Simulation summary

When a sheet of Al2Cl5F is calculated with r²SCAN (remark: doubtful), the E_vac − E_CBM is 1.85 eV.
When the (100) surface of Pb2SSe in P4/nmm (8.6 Å film) is calculated with LDA, the E_vac − E_CBM is 3.75 eV.
We ran HSE06@PBE on the (010) facet of diaspore (HAlO2) (5.7 Å slab) and found that its E_vac − E_CBM is 2.35 eV.
We ran LDA on an atomically thin sheet of BN (boron nitride) in Fmm2, no. 42 (number of layers: 3) and found that its E_vac − E_CBM is 2.31 eV. Experimentally, BN (cubic, F-43m) has an electron affinity of -0.3 eV.
When the (11-20) facet of Ga2AlSbAs2 in P3m1, no. 156 (8.2 Å slab) is calculated with HSE06, the E_vac − E_CBM is 3.90 eV.
We ran PBE on the (110) facet of cubic boron phosphide (14.4 Å slab) and found that its E_vac − E_CBM is 5.15 eV.
When the (110) surface of 3C-SiC in F-43m (15.4 Å film, hydrogen-capped) is calculated with AM05, the E_vac − E_CBM is 3.40 eV.
When the (10-10) facet of hexagonal cadmium(II) sulfide (14.6 Å slab) is calculated with HSE06@PBE, the E_vac − E_CBM is 4.39 eV. Experimentally, CdS (P63mc) has an electron affinity of 4.5 eV (approximate value).
When a sheet of W2Te3S is calculated with r²SCAN (remark: doubtful), the E_vac − E_CBM is 3.34 eV.
When the (001) facet of LuAgSe2 in P2_12_12_1, no. 19 (6.7 Å slab) is calculated with r²SCAN, the E_vac − E_CBM is 3.78 eV.
When the (010) facet of AlBN2 in Cm, no. 8 (5.4 Å slab) is calculated with PBEsol, the E_vac − E_CBM is 2.96 eV.
When a sheet of Bi6Sb2Se11S is calculated with HSE06@PBE, the E_vac − E_CBM is 4.77 eV.
We ran LDA on the (10-10) facet of wurtzite magnesium telluride (4.0 Å slab) and found that its E_vac − E_CBM is 3.20 eV.
When a (100)-cut slab of TaPO5 (~10 Å thick, indexed on the ordered crystal's axes, outermost O replaced by S) is calculated with PBEsol, the E_vac − E_CBM is 4.80 eV.
When an atomically thin sheet of SnBiSbTe4 in R3m, no. 160 (1L nanosheet) is calculated with HSEsol (remark: doubtful), the E_vac − E_CBM is 4.42 eV.
We ran HSE06 on the (11-20) facet of In3GaN3As in P3m1, no. 156 (8.9 Å slab) and found that its E_vac − E_CBM is 4.30 eV.